First-principles data

| Formula | Symmetry | Case | Functional | Remark | Result |
|---|---|---|---|---|---|
| hexagonal sodium barium phosphide (NaBa3P) | P6_3/mmc | - | GGA-PBEsol | - | D(E) averaged from about 0.4 eV below to about 0.4 eV above EF 1.115 states/eV per atom |
| Pd2Cu3Ag2 | Cm | - | EAM (force field) | - | G_Hill 33.92 GPa; Young's modulus (Voigt–Reuss–Hill average) 94.16 GPa; max. Γ phonon freq. (computed cell) 199.7 cm⁻¹; ΔH_mix relative to Pd2Ag5 (C2/m) and Pd2Cu5 (C2/m) 28.44 meV per atom; Poisson's ratio (Hill) 0.388; polycrystalline longitudinal sound velocity 4.260 km s⁻¹ |
| orthorhombic YTaN2O | Ima2 | - | GGA-PBEsol | - | G_Hill 107.3 GPa; Young's modulus (Voigt–Reuss–Hill average) 277.7 GPa; Poisson's ratio (Hill) 0.294; polycrystalline longitudinal sound velocity 6.575 km s⁻¹; isotropic aggregate VS 3.548 km s⁻¹; ΘD (elastic) 511.7 K |
| tetragonal CuAl3As2Se2 | P-4m2 | S(As), 1 in 8 | MS0 | doubtful: it includes the strain energy of another functional's geometry | energy of substitution 0.73 eV |